PET-MAD-S 1.6 (machine-learned potential) run on Zr3Si5Ge8 [Pmm2] finished: volume = 23.8 Å³/atom
rigid-ion Morse (force field) run on Ba2TiSnO6 [P4/mmm], -1.2% uniaxial strain along [001] finished: volume = 13.4 Å³/atom